Simulation summary

Compound & Symmetry & Case & Functional & Remark & Result \\
\hline
vacuum-separated HfO2 (011) slab containing 8 cation planes and constructed from the non-centrosymmetric orthorhombic structure (space group Pca2_1) & - & polar along c, 1 × (2 N in place of 3 O) on each face of the 37 Å² cell & PBEsol on r2SCAN+rVV10 geometries & not checked against measurements; includes the effect of the field from its faces' net charge; the bare film is only metastable & total energy change from the clean film per replacement of 3 O by 2 N, with NH3 uptake and H2O release (exothermic if negative) 3.666 eV \\
HfZrO4 & Pc, No. 7 & hydrogen at an interstitial site neighboring tantalum incorporated on the hafnium sublattice (H_i–Ta_Hf), polar orthorhombic phase, Hf and Zr in alternate (001) planes, charge +1, spin 1/2, about C1 symmetry, nucleus: H with 1 O at 0.98 Å, 1 Zr at 2.42 Å and 1 Hf at 2.44 Å, part of the defect, 2.74 Å from the atom with the most spin & HSE06 & this charge is never the stable one & A_iso(¹H) 2.42 MHz; ¹H dipolar hyperfine coupling T (A∥ = a_iso + 2T) 4.78 MHz; local spin population from Voronoi analysis 0.021 electrons; integrated s spin density inside the atomic PAW sphere 0.001 electrons \\
hexagonal GaN & - & fluorine at an interstitial site neighboring silicon incorporated on the gallium sublattice (F_i–Si_Ga), charge 0, Cs symmetry, local vibrational mode: the 9th highest of 10 found about its light atoms, in a phonon gap & r²SCAN & its lab check passed, but had no case like this; further local modes may be missing & harmonic frequency ω 395 cm^-1; harmonic frequency with the defect's ²⁸Si replaced by ³⁰Si 392 cm^-1 \\
non-crystalline Ga-Zn oxide of metal composition Ga:Zn = 1:2 & - & O atom (bonded to 2 Ga and 2 Zn; 2.80 Å from the defect) at interstitial H (charge -1; as H on metal; nearest metals Zn at 1.7 Å, Ga at 1.7 Å, Zn at 2.7 Å, Zn at 3.0 Å and Zn at 3.1 Å) & LAK on r2SCAN geometries & such values missed their lab check; a learned potential made the glass; usually not the lowest form at this charge & ¹⁷O NMR quadrupolar coupling parameter C_Q -1.99 MHz \\
InGaZnO4 (amorphous, surface OH: 6.9 nm⁻²) & - & band of the O-H stretch of OH bonded to Ga (the lower in wavenumber of 2 such; one mode per cell) at the reacting site after the step O-GaMe2* + H2O → O-GaMe(OH)* + CH4 (earlier: GaMe3 binds at O-H and loses Me as CH4), cell area 1.2 nm² & r2SCAN+rVV10 & such values missed their lab check in r2SCAN+rVV10; one small patch, and a learned potential made the glass; the product may have lower forms & harmonic frequency ω 3720 cm^-1; anharmonicity-corrected wavenumber (Morse model) 3530 cm^-1; harmonic wavenumber after deuteration (H → D) 2707 cm^-1 \\
the reaction ZrI* + H* → Zr* + HI* on Si-terminated ZrSi2(021) (axes c < a < b) & - & - & harmonic transition-state theory on optB88-vdW//rev-vdW-DF2 & the same calculation in rev-vdW-DF2 missed its lab check on barriers; the path's real top is probably higher; probably too high; only an estimate, as no saddle converged & log10 k_fwd (s⁻¹ per site, unit coverages) at 200 °C -13.3; log10 k_fwd (s⁻¹ per site, unit coverages) at 300 °C -8.4; log10 k_fwd (s⁻¹ per site, unit coverages) at 400 °C -5.0; common logarithm of the rate constant of the back reaction in s⁻¹ per site, at 300 °C and unit coverages 12.4 \\
an O vacancy near the interface of HfO2/SiO2 on Si(110) & - & 4.8 Å into the amorphous HfO2 from interface 2, the first interface of SiO2 with HfO2, total charge +1, reaction: H in the O vacancy → the vacancy + H on a nearby anion & HSE06 & one path at one site in one model; the products have a lower arrangement; not checked against measurements & activation energy for the reverse reaction, E_a,r 0.26 eV; reaction energy 2.54 eV \\
amorphous In-Ga-Zn oxide (In:Ga:Zn = 1:1:2) & - & In atom (neighbours O at 2.08, 2.12, 2.16 and 2.19 Å; nearest metal Zn at 3.30 Å; 2.06 Å from the defect) at an O vacancy with one H 4.3 Å away (charge 0; as H on metal; the missing O was bonded to 2 In and 2 Zn; the metals nearest to the vacant site are Zn at 1.9 Å, In at 2.1 Å, Zn at 2.2 Å, Zn at 2.6 Å and Zn at 3.2 Å) & r²SCAN & a learned potential made the glass; it may ionize in a larger cell; this form is never the stable one in HSE06 & local s spin magnetization inside the PAW sphere 0.042 electrons; n_p↑ − n_p↓ within the atomic PAW sphere 0.021 electrons; d spin density integrated over the atom's PAW sphere 0.006 electrons \\
clean Ta-terminated θ-TaN(0001) & - & ordered monolayer of the carboxylic acid C11H5F17O2 (R-COOH → RCOO* + ½ H2, R = 1H,1H,2H,2H-perfluorodecyl), 3.36 molecules/nm², 1 per cell & rev-vdW-DF2 & this kind of calculation missed its lab check; such tilts were far too large; a carboxylate has bent over, and binds through its carbon too & chain tilt angle from the surface normal 37 degrees \\
near-interface N vacancy in Si3N4/Si(001) & - & 0.5 Å into the Si from interface 2, at a site bonded to 3 Si & HSE06 & one site in one model; the carrier is trapped on other atoms nearby; its rebonding leaves an atom further out short of a bond; not converged with the cell's size; this method missed its lab check & effective correlation energy U for defect charge q = 0 0.42 eV \\
polar orthorhombic Hf0.5Zr0.5O2 (No. 29) with 3.12% of the anions replaced by N and 1.56% of the O sites vacant to balance charge & - & (111) film, in-plane biaxial strain 0%, a single quasi-random Hf16Zr16O61N2 configuration & LDA & not checked against measurements & a-axis lattice constant 5.202 Å; b-axis length 5.000 Å; lattice constant c 5.032 Å \\
reaction Ru(C2H5)Cp(CO)2* → Ru(C2H5)(CO)2* + (Cp)* on Ru(10-15) precovered with 4.1 C2H5 per nm² & - & surface cell area 1.69 nm² & r2SCAN+rVV10//rev-vdW-DF2 & the same calculation in rev-vdW-DF2 missed its lab check on clean surfaces' barriers; the barrier may be far too high, as the path may not begin at the reactant's lowest pose; the saddle has no imaginary mode on a rigid slab; any barrier to entering the layer is left out; DFT didn't follow the whole path & energy of the activated complex relative to the reactant in the gas phase -1.29 eV \\
non-crystalline In-Ga oxide of metal composition In:Ga = 2:1 & - & In atom (bonded to 7 O; 3.92 Å from the defect) at interstitial H (charge -1; as H on metal; nearest metals In at 1.8 Å, In at 1.9 Å, In at 2.9 Å, In at 3.0 Å and Ga at 3.7 Å) & r²SCAN & such values missed their lab check, which had only other elements; a learned potential made the glass; usually not the lowest form at this charge & ¹¹⁵In C_Q -266 MHz; electric field gradient asymmetry parameter 0.78 \\
near-surface diffusion of O away from the bulk in Al/Ru-terminated RuAl(110) & - & O_sub → O_ads between lowest-energy sites, starting depth ≤ 2.15 Å, weakest-bound of 8 adatoms per cell (10.5 nm⁻²), the rest coadsorbed & BEEF-vdW + harmonic transition-state theory on rescaled rev-vdW-DF2 geometries and vibrations & not checked against measurements; the saddle leads to a state with another adatom moved & log10 k (k in s⁻¹) at 200 °C 8.7; log10 k (k in s⁻¹) at 300 °C 9.4; log10 k (k in s⁻¹) at 400 °C 9.9 \\
Y-doped, O-deficient tetragonal HfO2 (P42/nmc) with Y on 12.5% of cation sites and compensating vacancies on 3.12% of O sites & - & epitaxially strained to the (001) plane of the polar phase at +2% biaxial strain, in its own lowest-energy orientation, single Hf28Y4O62 SQS & r²SCAN & not checked against measurements; the tetragonal cell is distorted, and is tetragonal only on average & mean optical dielectric constant 4.48 \\
SiH2CH3* on Si-terminated tetragonal WSi2(112) with F* preadsorbed at 16.9 nm⁻² & - & surface cell area 1.24 nm² & r2SCAN+rVV10//rev-vdW-DF2 & the same calculation in rev-vdW-DF2 missed its lab check on clean surfaces; the surface itself rearranges; the layer rearranges into a lower form than its reference; an adsorbed state may be short-lived; the layer has a lower arrangement that the search missed; may include a further rebuilding of the surface & ΔΔE_ads vs. clean surface (positive = weaker binding) 1.22 eV \\
SiHCl3 adsorbed on amorphous Al2O3 with 7.2 F per nm² & - & non-dissociative adsorption, θ = 0.90 nm⁻² & ωB97M-V//r2SCAN+rVV10 & not checked against measurements; one small patch, and a learned potential made the glass; the surface is metastable, as it has a lower form; at best metastable, as a reacted form is lower in r2SCAN+rVV10 & adsorbate binding energy E_b (more negative = stronger binding) -0.74 eV \\
AlN in the wurtzite structure with 25% Mg and 25% Hf cation substitution and sequential dopant filling of adjacent basal planes & - & unstrained Al24Mg12Hf12N48 supercell & r2SCAN+rVV10 & not checked against measurements & a-axis lattice constant 3.264 Å; lattice constant c 5.229 Å \\
α-cristobalite SiO2(101) surface with 4.9 single silanol groups/nm² & - & reaction O-As(NMe2)2* + H2O → O-As(NMe2)(OH)* + HNMe2 (co-reactant's ligand exchange; following O-H* + As(NMe2)3 → O-As(NMe2)2* + HNMe2; the grafted As is bonded to one O of the surface), 1.63 nm² supercell & rev-vdW-DF2//r2SCAN+rVV10 & not checked against measurements; includes a rearrangement after desorption & energy cost of releasing the product molecule from the surface into the gas phase -0.09 eV \\
amorphous oxide with a metal composition of In:Ga:Zn = 3:2:1 & - & O atom (bonded to 2 In and 2 Ga; 3.99 Å from the defect) at an O vacancy holding one H (charge -1; as H on metal; the missing O was bonded to 2 In and 2 Ga; nearest metals Ga at 1.7 Å, Ga at 1.9 Å, In at 2.9 Å, In at 3.4 Å and In at 3.4 Å) & r²SCAN & such values missed their lab check; a learned potential made the glass; it may ionize in a larger cell; metals trap two of the electrons, and in HSE06 such forms are almost never as stable as charge +1; includes a lasting rearrangement of the glass & ¹⁷O NMR quadrupolar coupling parameter C_Q -3.42 MHz; electric field gradient asymmetry parameter 0.36 \\
*N2O → *NO + *N on PF3*-precovered Rh(111), 3.0 PF3* nm⁻² & - & surface cell area 1.01 nm² & harmonic transition-state theory on rev-vdW-DF2 & this method missed its lab check on clean surfaces' barriers; the saddle is mainly another motion than the bond's breaking & decadic logarithm of the forward rate coefficient in s⁻¹ at 200 °C 10.8; decadic logarithm of the forward rate coefficient in s⁻¹ at 300 °C 11.1; decadic logarithm of the forward rate coefficient in s⁻¹ at 400 °C 11.2; common logarithm of the rate constant of the back reaction in s⁻¹ per site, at 300 °C and unit coverages -4.5; log10(s_r) at 300 °C, with s_r the reactive sticking coefficient without blocking by the layer -0.2 \\
non-crystalline In-Ga oxide of metal composition In:Ga = 1:1 & - & O atom (of a hydroxyl; neighbours Ga at 1.94 Å (which has 6 O), In at 2.09 Å (4 O); H at 1.002 Å; 1.0 Å from the defect) at interstitial H (charge -1; as a hydroxyl; nearest metals Ga at 2.3 Å, In at 2.6 Å, In at 2.7 Å, Ga at 2.7 Å and Ga at 2.7 Å) & LAK on r2SCAN geometries & such values missed their lab check; a learned potential made the glass; metals trap two of the electrons, and in HSE06 such forms are almost never as stable as charge +1; includes a lasting rearrangement of the glass & ¹⁷O NMR quadrupolar coupling parameter C_Q 6.64 MHz; electric field gradient asymmetry parameter 0.23 \\
glassy WO3 & - & reaction W-O + H2O → W-OH + H-O of one molecule with one W-O bond, single typical site: bond length 1.94 Å, W under attack with 6 O neighbors, departing O with 2 W neighbors and a bond angle of 121° & rev-vdW-DF2 on r2SCAN+rVV10 geometries & barely checked against measurements; a learned potential made the glass; its cells are open ones, with large voids; probably about 0.2 eV too low, to judge by coupled cluster on molecules; the search is unsure in glasses with a metal; the highest of 2 saddles; a higher saddle may lie on the way & TS energy (relative to the isolated molecule and bare glass) 0.54 eV \\
gas-phase dissociative electron attachment e⁻ + Cu(acac)(py) → Cu(acac)⁻ + pyridine & - & acac: acetylacetonato, py: pyridine & r2SCAN-D4//ωB97X-D3(BJ) & not checked against measurements & reaction threshold energy from thermochemistry at 0 K 1.04 eV \\